Computed values

crystal, symmetry, system, method, theoretical band gap [eV]
MnBiO4(110) surface, "I4_1/amd, #141", 5.1 Å film, HSE06 hybrid DFT, 1.63
SnLa2PbO6, R3, -, HSE06 hybrid DFT, 3.86
Al2BPAs2, P3m1, -, vdW-DF, 0.48
In3Se2S2(010) surface, "C2/m, #12", 3.9 Å film, r2SCAN meta-GGA, 0.00
Ga4AlAsSb4(010) surface, "Cm, #8", 4.3 Å film, HSE06 hybrid DFT, 1.73
Ba2CaReO6(100) surface, "I4/m, #87", 8.8 Å film, HSE06 hybrid DFT, 0.00
HfIrNi2Ge2, "P4mm, #99", -, HSE06 hybrid DFT, 0.00
CuAl2Se3I(010) surface, "Cm, #8", 3.9 Å film, DFT (PBEsol), 1.68
MgCd2Sc3Ta3, "Fmm2, #42", -, DFT (PBEsol), 0.00
Pb6Sn2TeS3Se4, "Cm, #8", -, GW (G0W0 from r2SCAN), 0.58
AlNbO4, "I4_1md, #109", -, r2SCAN+D3(BJ), 2.60
Cd3Zn2Se2Te3, R3m, "(11-20) surface, 8.7 Å film", HSE06 hybrid DFT, 2.24
WRh8, "I4/mmm, #139", -, rev-vdW-DF2, 0.00
In4Sn4Bi3Sb, "P-43m, #215", -, HSE06 hybrid DFT, 0.00
BaIn2Ga(010) surface, "Amm2, #38", 12.6 Å film, r2SCAN meta-GGA, 0.00
PtPd3Bi8, "R-3, #148", -, optB88-vdW, 0.00
RbDyO2, "R-3m, #166", -, HSE06 hybrid DFT, 0.00
Mg2Zn2Al, -, "(100) slab, about 13 Å thick (on the ordered crystal's own axes), with Ca for the outermost Mg", HSE06 hybrid DFT, 0.00
NaAcPo2, "R-3m, #166", -, HSE06 hybrid DFT, 2.04
HfPdCu(110) surface, "I4mm, #107", 7.1 Å film, DFT (PBEsol), 0.00
Fe2Pt3Al(010) surface, "Cmmm, #65", 17.5 Å film, r2SCAN meta-GGA, 0.00
TaAlSi(0001) surface, "P3_212, #153", 6.7 Å film, HSE06 hybrid DFT, 0.00
CrAu8(110) surface, "I4/mmm, #139", 12.2 Å film, HSE06 hybrid DFT, 0.00
NiAu2Ga2, "P3m1, #156", -, vdW-DF-cx, 0.00